DFT results

| crystal | space group | theory | static dielectric constant ε<sub>0</sub> |
|---|---|---|---|
| AlCl3 | No. 12 | PBE+D3(BJ) | 5.7 |